{"formula": "reduced-density amorphous InGaZnO₄ (ρ = 5.24 g cm⁻³)", "case": "O atom (bonded to 1 In, 1 Ga and 1 Zn at 1.84 to 2.12 Å), defect-free, quenched sample 1", "xc": "LAK on r²SCAN geometries", "remark": "such values missed their lab check; a learned potential made the glass; the sign means little, as η is near 1", "¹⁷O quadrupole coupling constant (C_Q) [MHz]": -3.91}